{"formula": "barium iridium zinc nitride Ba2IrZnN", "sg": "No. 123", "xc": "optB88-vdW", "wavenumber of the lowest-lying optical phonon at the Brillouin zone centre (negative if imaginary) [cm-1]": 22.61}
{"formula": "intermetallic In2PtAg", "sg": "No. 123", "xc": "SevenNet-l3i5 (machine-learned potential)", "remark": "doubtful: it relaxed to a cell whose proportions differ from the given one's by over 8%", "wavenumber of the lowest-lying optical phonon at the Brillouin zone centre (negative if imaginary) [cm-1]": -29.18}
{"formula": "BrCl5K2Mn", "sg": "No. 107", "xc": "HSE06 hybrid DFT", "wavenumber of the lowest-lying optical phonon at the Brillouin zone centre (negative if imaginary) [cm-1]": -25.45}
{"formula": "AlBiLaO6Ti", "sg": "No. 146", "xc": "MACE-MPA-0 (machine-learned potential)", "wavenumber of the lowest-lying optical phonon at the Brillouin zone centre (negative if imaginary) [cm-1]": 80.57}
{"formula": "Hg2S2Te3Zn3", "sg": "No. 160", "case": "+4.5% [1-100]/[11-20] shear strain", "xc": "PET-OMAD-S (machine-learned potential)", "wavenumber of the lowest-lying optical phonon at the Brillouin zone centre (negative if imaginary) [cm-1]": 17.15}
{"formula": "intermetallic Hf4RhZn", "sg": "No. 123", "case": "+3% biaxial (001) strain at constant perpendicular cell length", "xc": "HSE06 hybrid DFT", "wavenumber of the lowest-lying optical phonon at the Brillouin zone centre (negative if imaginary) [cm-1]": 52.89}
{"formula": "Mg2S4SeZn3", "sg": "No. 119", "xc": "HSE06 hybrid DFT", "wavenumber of the lowest-lying optical phonon at the Brillouin zone centre (negative if imaginary) [cm-1]": 59.92}
{"formula": "AsCs4Na2P", "sg": "No. 187", "xc": "DFT (PBEsol)", "wavenumber of the lowest-lying optical phonon at the Brillouin zone centre (negative if imaginary) [cm-1]": 30.14}